{"formula": "orthorhombic Fe2Co", "sg": "Cmcm, #63", "xc": "r2SCAN", "largest atomic magnetic moment [μB]": 3.00, "magnetization [T]": 2.49, "magnitude of the spin polarization at the Fermi level [%]": 24, "lowest energy among non-FM spin configurations, referenced to FM [meV per magnetic atom]": 174, "measured": "Fe2Co (phase not stated): saturation magnetisation 2.43 T (298 K, saturation induction, approximate composition)"}
{"formula": "monoclinic Ba3P", "sg": "C2/m, #12", "xc": "r2SCAN+rVV10", "remark": "the magnetic order is undecided", "largest atomic magnetic moment [μB]": 0.06, "magnetization [T]": 0.06, "magnitude of the spin polarization at the Fermi level [%]": 14}